formula	symmetry	theory	result
omega-iron	-	r2SCAN	avg. Bader vol. (Fe) 12.3 Å^3
rubidium lithium palladium fluoride (RbLiPdF$_{6}$)	#149	r2SCAN	avg. Bader vol. (Rb) 26.6 Å^3; avg. Bader vol. (Li) 3.0 Å^3; avg. Bader vol. (Pd) 10.4 Å^3; avg. Bader vol. (F) 15.6 Å^3
EuCdP2O7	P-1	r2SCAN	avg. Bader vol. (Eu) 18.1 Å^3; avg. Bader vol. (Cd) 14.8 Å^3; avg. Bader vol. (P) 2.8 Å^3; avg. Bader vol. (O) 14.7 Å^3
TcSr$_{2}$O$_{3}$N	#63	r2SCAN	avg. Bader vol. (Sr) 16.3 Å^3; avg. Bader vol. (Tc) 9.9 Å^3; avg. Bader vol. (O) 14.3 Å^3; avg. Bader vol. (N) 11.4 Å^3
La$_{2}$RuCu$_{2}$ intermetallic	#12	r2SCAN	avg. Bader vol. (La) 23.8 Å^3; avg. Bader vol. (Ru) 24.2 Å^3; avg. Bader vol. (Cu) 20.8 Å^3
molybdenum dibromide dioxide	#9	r²SCAN+rVV10	avg. Bader vol. (Mo) 10.2 Å^3; avg. Bader vol. (O) 14.4 Å^3; avg. Bader vol. (Br) 36.0 Å^3
LuMnGe2	Cmmm	r2SCAN	avg. Bader vol. (Lu) 14.8 Å^3; avg. Bader vol. (Mn) 12.9 Å^3; avg. Bader vol. (Ge) 21.9 Å^3
Sr$_{2}$Pd$_{4}$PtSn$_{3}$ intermetallic	#115	r2SCAN	avg. Bader vol. (Sr) 19.0 Å^3; avg. Bader vol. (Pd) 22.7 Å^3; avg. Bader vol. (Pt) 24.7 Å^3; avg. Bader vol. (Sn) 23.0 Å^3
Y$_{4}$Ru$_{3}$Au intermetallic	#123	r2SCAN	avg. Bader vol. (Y) 14.6 Å^3; avg. Bader vol. (Ru) 25.8 Å^3; avg. Bader vol. (Au) 26.9 Å^3
La$_{8}$Ge$_{5}$Se	#82	r2SCAN	avg. Bader vol. (La) 25.0 Å^3; avg. Bader vol. (Ge) 35.1 Å^3; avg. Bader vol. (Se) 33.0 Å^3
rhodium hafnium germanide (Rh$_{2}$HfGe)	#139	r2SCAN	avg. Bader vol. (Rh) 17.1 Å^3; avg. Bader vol. (Hf) 12.0 Å^3; avg. Bader vol. (Ge) 15.0 Å^3
K2Cd3Br8	C2/m	r²SCAN+rVV10	avg. Bader vol. (K) 21.7 Å^3; avg. Bader vol. (Cd) 17.1 Å^3; avg. Bader vol. (Br) 38.6 Å^3
GdBr2F	P63/mmc	r²SCAN+rVV10	avg. Bader vol. (Gd) 15.3 Å^3; avg. Bader vol. (Br) 35.3 Å^3; avg. Bader vol. (F) 11.1 Å^3
thallium plutonium bromide (Tl$_{6}$PuBr$_{8}$)	#162	r²SCAN+U	avg. Bader vol. (Tl) 32.7 Å^3; avg. Bader vol. (Pu) 23.7 Å^3; avg. Bader vol. (Br) 37.4 Å^3
scandium thiophosphate	#2	r²SCAN+rVV10	avg. Bader vol. (Sc) 10.4 Å^3; avg. Bader vol. (P) 9.8 Å^3; avg. Bader vol. (S) 27.9 Å^3
CsTcF5	Pmc21	r2SCAN	avg. Bader vol. (Cs) 36.1 Å^3; avg. Bader vol. (Tc) 10.6 Å^3; avg. Bader vol. (F) 16.1 Å^3
CrPdPt$_{2}$ intermetallic	#123	r2SCAN	avg. Bader vol. (Cr) 9.8 Å^3; avg. Bader vol. (Pd) 14.7 Å^3; avg. Bader vol. (Pt) 17.4 Å^3
Mg10In6Ga	P-31m	r2SCAN	avg. Bader vol. (Mg) 8.3 Å^3; avg. Bader vol. (In) 44.7 Å^3; avg. Bader vol. (Ga) 37.3 Å^3
thallium mercury selenide (TlHg$_{3}$Se$_{2}$)	#12	r²SCAN+rVV10	avg. Bader vol. (Tl) 28.9 Å^3; avg. Bader vol. (Hg) 26.5 Å^3; avg. Bader vol. (Se) 28.4 Å^3
VCrIrPt intermetallic	#47	r2SCAN	avg. Bader vol. (V) 9.3 Å^3; avg. Bader vol. (Cr) 9.8 Å^3; avg. Bader vol. (Ir) 18.2 Å^3; avg. Bader vol. (Pt) 18.3 Å^3
scandium phosphide (Sc$_{7}$P$_{3}$)	#186	r2SCAN	avg. Bader vol. (Sc) 15.6 Å^3; avg. Bader vol. (P) 28.7 Å^3
Y$_{5}$SbSe$_{4}$	#71	r²SCAN+rVV10	avg. Bader vol. (Y) 16.3 Å^3; avg. Bader vol. (Sb) 38.8 Å^3; avg. Bader vol. (Se) 32.0 Å^3
Sc2MgCu2Au2Al	P-4m2	r2SCAN	avg. Bader vol. (Sc) 10.6 Å^3; avg. Bader vol. (Mg) 5.8 Å^3; avg. Bader vol. (Cu) 19.0 Å^3; avg. Bader vol. (Au) 28.9 Å^3; avg. Bader vol. (Al) 10.4 Å^3
thallium actinium scandium sulfide (Tl$_{4}$Ac$_{3}$ScS$_{8}$)	#166	r²SCAN+rVV10	avg. Bader vol. (Tl) 31.7 Å^3; avg. Bader vol. (Sc) 11.2 Å^3; avg. Bader vol. (Ac) 24.5 Å^3; avg. Bader vol. (S) 31.3 Å^3
LiCuSO$_{5}$H	#11	r²SCAN+U	avg. Bader vol. (Li) 3.3 Å^3; avg. Bader vol. (Cu) 9.4 Å^3; avg. Bader vol. (H) 2.0 Å^3; avg. Bader vol. (S) 3.5 Å^3; avg. Bader vol. (O) 15.9 Å^3
Ba4Te3F2	C2/m	r²SCAN+rVV10	avg. Bader vol. (Ba) 28.0 Å^3; avg. Bader vol. (Te) 52.2 Å^3; avg. Bader vol. (F) 16.8 Å^3
zirconium titanium selenide (ZrTi$_{4}$Se$_{8}$)	#166	r2SCAN	avg. Bader vol. (Zr) 13.6 Å^3; avg. Bader vol. (Ti) 10.2 Å^3; avg. Bader vol. (Se) 28.8 Å^3
Ti$_{2}$VPd intermetallic	#123	r2SCAN	avg. Bader vol. (Ti) 11.7 Å^3; avg. Bader vol. (V) 16.4 Å^3; avg. Bader vol. (Pd) 21.6 Å^3
LaHfTaIr$_{2}$ intermetallic	#119	r2SCAN	avg. Bader vol. (La) 22.2 Å^3; avg. Bader vol. (Hf) 14.3 Å^3; avg. Bader vol. (Ta) 16.5 Å^3; avg. Bader vol. (Ir) 27.8 Å^3
Ta$_{3}$Mo intermetallic	#71	r2SCAN	avg. Bader vol. (Ta) 17.1 Å^3; avg. Bader vol. (Mo) 18.3 Å^3
SrCa$_{4}$Zn$_{2}$ intermetallic	#11	r2SCAN	avg. Bader vol. (Sr) 27.7 Å^3; avg. Bader vol. (Ca) 23.1 Å^3; avg. Bader vol. (Zn) 61.3 Å^3
Pt$_{2}$AgIn intermetallic	#65	r2SCAN	avg. Bader vol. (Pt) 19.0 Å^3; avg. Bader vol. (Ag) 14.8 Å^3; avg. Bader vol. (In) 14.2 Å^3